DFT results

crystal  space group  case  method  remark  work function φ [eV]
tetragonal VPd5Au2(100) surface  I4/mmm, tetragonal  5.9 Å film  HSE06  doubtful  4.79
TaAl6  -  (101) film, about 8 Å thick ({771} on the underlying cubic axes), with Cu for the outermost Al  HSE06  -  4.18
cubic Li2CdGe(110) surface  Fm-3m, cubic  4.5 Å film  PBEsol  doubtful  3.49
Ru3CuAl8  Immm  (010) surface, 12.5 Å film  HISS  -  3.29
Sc5NiAg4  P4/mmm  (110) surface, 6.9 Å film  HSE06  -  3.42
orthorhombic CoGe(100) surface  Pnma, orthorhombic  13.4 Å film  PBEsol  -  4.77
tetragonal NbTe4(100) surface  P4/mcc, tetragonal  6.5 Å film  r2SCAN  doubtful  4.66
hexagonal SrPt2Ge(10-10) surface  P63/mmc, hexagonal  3.8 Å film  r2SCAN+SOC  -  4.36
V5Al  Cmmm  (100) surface, 4.3 Å film  PBEsol  -  4.88
CoNi2Al2  -  (001) film, about 7 Å thick (on the ordered crystal's own axes), with Cu for the outermost Ni  TASK  -  4.23
tetragonal SrIrNiSb2(100) surface  P4/nmm, tetragonal  11.4 Å film  r2SCAN  -  3.96
Nb2CuC MAX phase(11-20) surface  -  6.2 Å film  r2SCAN  -  3.28
Hf2ZrNbN4  I-4m2  (100) surface, 9.0 Å film  HSE06  doubtful  2.27
tetragonal MoNi2Zn(110) surface  P4/mmm, tetragonal  7.4 Å film  HSE06  -  4.33
hexagonal La3IrPd2Sn3(10-10) surface  P-62m, hexagonal  19.6 Å film  HSE06  -  2.60
tetragonal Zr3Fe2Ir(110) surface  P4/mmm, tetragonal  9.0 Å film  SOGGA  -  4.00